Calculations on amorphous Si71Ta29 oxide with a learned potential yield a ρ_mass of 3.546 g/cm3, an atomic number density of 62.95 atoms/nm³ and a mean cationic coordination number of 4.327.
With r²SCAN with HSE06's shift, we obtain for amorphous Si92Al8 oxynitride with 82% N (remark: a learned potential made the glass) a calculated Tauc band gap of 4.69 eV and a refractive index at 633 nm of 1.957.
With r²SCAN with HSE06's shift, we obtain for amorphous SiTe3 (remark: a learned potential made the glass; this method failed a lab check: Tauc gap, between like materials) a calculated Tauc band gap of 0.962 eV.
Calculations on amorphous GeTeSe (atomic ratio Ge:Te:Se = 5:36:59) with r²SCAN+rVV10 (remark: a learned potential made the glass) yield a mass density ρm of 4.852 g/cm3, a Young's modulus of 15.4 GPa, an average CN of 2.18, a mean bond length of 2.538 Å and an energy of formation from the elements of 0.0591 eV/atom.
Calculations on amorphous FeCoB (atomic ratio Fe:Co:B = 49:36:15) with r²SCAN (remark: a learned potential made the glass) yield a mass density ρm of 7.862 g/cm3, an average CN of 12.4, a mean bond length of 2.477 Å and an energy of formation from the elements of 0.0204 eV/atom.
Calculations on amorphous Co90Zr10 with r²SCAN (remark: a learned potential made the glass) yield a mass density ρm of 8.598 g/cm3, an average CN of 12.5, a mean bond length of 2.578 Å and an energy of formation from the elements of 0.0192 eV/atom.
Calculations on amorphous Sn14.8In9.5Ge8.8Ga2.1O64.7 with r²SCAN+rVV10 (remark: a learned potential made the glass) yield a mass density ρm of 6.112 g/cm3, a Young's modulus of 115 GPa, a mean cationic coordination number ⟨CN⟩ of 5.50, a mean bond length of 2.039 Å and an energy of formation from the elements of -1.76 eV/atom.
With r²SCAN+rVV10, we obtain for amorphous InGeTeS (atomic ratio In:Ge:Te:S = 16:18:35:31) (remark: a learned potential made the glass) a mass density ρm of 4.857 g/cm3, a Young's modulus of 28.0 GPa, an average CN of 3.05 and an energy of formation from the elements of -0.237 eV/atom.
With r²SCAN, we obtain for amorphous Hf17.9Ta11.6Zr1.9O68.6 (remark: a learned potential made the glass) a zero-frequency dielectric constant of 17.5.
Calculations on amorphous Si58H15C14N13 at 2.523 g/cm³ with r²SCAN+rVV10 (remark: a learned potential made the glass) yield a Young's modulus of 157 GPa, a mean bond length of 2.045 Å, an energy of formation from the elements of -0.0834 eV/atom and a pressure (p) of 1.9 GPa.
Calculations on amorphous SnTe (atomic ratio Sn:Te = 13:87) with r²SCAN with HSE06's shift (remark: a learned potential made the glass) yield a refractive index at 1550 nm of 5.155.
With r²SCAN, we obtain for amorphous MoTiSiN (atomic ratio Mo:Ti:Si:N = 66:17:12:5) (remark: a learned potential made the glass) a mass density ρm of 8.206 g/cm3, an average CN of 12.3, a mean bond length of 2.822 Å and an energy of formation from the elements of -0.0536 eV/atom.
Calculations on amorphous Ge40Ga5S28.6Te26.4 with r²SCAN+D3 (remark: a learned potential made the glass) yield a form. energy of -0.129 eV/atom.
Calculations on amorphous Zr20.8La15.1O64.2 with r²SCAN+rVV10 (remark: a learned potential made the glass) yield a mass density ρm of 5.786 g/cm3, a Young's modulus of 105 GPa, a mean cationic coordination number ⟨CN⟩ of 6.59, a mean bond length of 2.291 Å and an energy of formation from the elements of -3.72 eV/atom.
Calculations on amorphous GeAsS (atomic ratio Ge:As:S = 41:28:31) with r²SCAN with HSE06's shift (remark: a learned potential made the glass; this method failed a lab check: Tauc gap, between like materials) yield a calculated Tauc band gap of 0.764 eV.
Calculations on amorphous Si29.8Na7O63.2 with r²SCAN+rVV10 (remark: a learned potential made the glass) yield a mass density ρm of 2.270 g/cm3, a Young's modulus of 57.7 GPa, a mean cationic coordination number ⟨CN⟩ of 4.20, a mean bond length of 1.808 Å and an energy of formation from the elements of -2.89 eV/atom.
Calculations on amorphous B27.2Y6.2Si5.4O61.1 with r²SCAN+rVV10 (remark: a learned potential made the glass) yield a mass density ρm of 2.751 g/cm3, a Young's modulus of 57.2 GPa, a mean cationic coordination number ⟨CN⟩ of 3.85, a mean bond length of 1.697 Å and an energy of formation from the elements of -2.82 eV/atom.
Calculations on amorphous Si–B–O–N (27.9 at.% Si, 7.9 at.% B, 57.1 at.% O and 7.1 at.% N) with r²SCAN with HSE06's shift (remark: a learned potential made the glass) yield a calculated Tauc band gap of 6.80 eV and a refractive index at 633 nm of 1.496.
With r²SCAN with HSE06's shift, we obtain for amorphous Ti10.7Bi7.8Pb7Te11.5O63 (remark: a learned potential made the glass) a calculated Tauc band gap of 3.50 eV and a refractive index at 633 nm of 2.314.
With r²SCAN with HSE06's shift, we obtain for amorphous Sn57Zn35In8 oxide (remark: a learned potential made the glass) a refractive index at 633 nm of 2.076.
Calculations on amorphous Si:H (64 at.% Si and 36 at.% H, mass density 1.860 g cm⁻³) with r²SCAN+rVV10 (remark: a learned potential made the glass) yield a Young's modulus of 58.2 GPa, an average CN of 3.98, a mean bond length of 2.349 Å, an energy of formation from the elements of 0.184 eV/atom and a pressure (p) of 0.59 GPa.
Calculations on amorphous AsSbSe (atomic ratio As:Sb:Se = 27:13:60) with r²SCAN with HSE06's shift (remark: a learned potential made the glass) yield a refractive index at 1550 nm of 3.000.
With r²SCAN, we obtain for amorphous Si64Mg29Al7 oxide (remark: a learned potential made the glass) a zero-frequency dielectric constant of 5.86.
Calculations on amorphous Sn77Ge23 oxide with r²SCAN with HSE06's shift (remark: a learned potential made the glass) yield a calculated Tauc band gap of 2.40 eV and a refractive index at 633 nm of 2.019.
With r²SCAN with HSE06's shift, we obtain for amorphous La75Si25 oxide (remark: a learned potential made the glass) a calculated Tauc band gap of 5.30 eV and a refractive index at 633 nm of 1.962.
With r²SCAN+rVV10, we obtain for amorphous C:H (50 at.% C and 50 at.% H, mass density 1.538 g cm⁻³) (remark: a learned potential made the glass) a Young's modulus of 57.6 GPa, an average CN of 3.39, a mean bond length of 1.477 Å, an energy of formation from the elements of 0.0667 eV/atom and a pressure (p) of 4.1 GPa.
Calculations on amorphous Hf–Sc–O–N (20.5 at.% Hf, 18.9 at.% Sc, 43 at.% O and 17.6 at.% N) with r²SCAN+rVV10 (remark: a learned potential made the glass) yield a mass density ρm of 7.168 g/cm3, a Young's modulus of 147 GPa, a mean cationic coordination number ⟨CN⟩ of 5.82, a mean bond length of 2.122 Å and an energy of formation from the elements of -3.15 eV/atom.
With r²SCAN+rVV10, we obtain for amorphous Al20.3Si13.4Zn4.6O61.8 (remark: a learned potential made the glass) a mass density ρm of 3.029 g/cm3, a Young's modulus of 103 GPa, a mean cationic coordination number ⟨CN⟩ of 4.28, a mean bond length of 1.770 Å and an energy of formation from the elements of -2.95 eV/atom.
With r²SCAN+rVV10, we obtain for amorphous Hf18.3Al11.3Zr5.6O64.8 (remark: a learned potential made the glass) a mass density ρm of 7.107 g/cm3, a Young's modulus of 145 GPa, a mean cationic coordination number ⟨CN⟩ of 5.82, a mean bond length of 2.035 Å and an energy of formation from the elements of -3.56 eV/atom.
Calculations on amorphous Ge31Ga22Te47 with r²SCAN with HSE06's shift (remark: a learned potential made the glass; this method failed a lab check: Tauc gap, between like materials) yield a calculated Tauc band gap of 0.635 eV.
With r²SCAN+rVV10, we obtain for amorphous B19.8Si11.4Ti5.5O63.4 (remark: a learned potential made the glass) a mass density ρm of 2.281 g/cm3, a Young's modulus of 41.1 GPa, a mean cationic coordination number ⟨CN⟩ of 3.58, a mean bond length of 1.548 Å and an energy of formation from the elements of -2.78 eV/atom.
Calculations on amorphous Si16.7Zr10Hf6.7O66.7 with r²SCAN+rVV10 (remark: a learned potential made the glass) yield a mass density ρm of 4.327 g/cm3, a Young's modulus of 80.8 GPa, a mean cationic coordination number ⟨CN⟩ of 4.93, a mean bond length of 1.904 Å and an energy of formation from the elements of -3.27 eV/atom.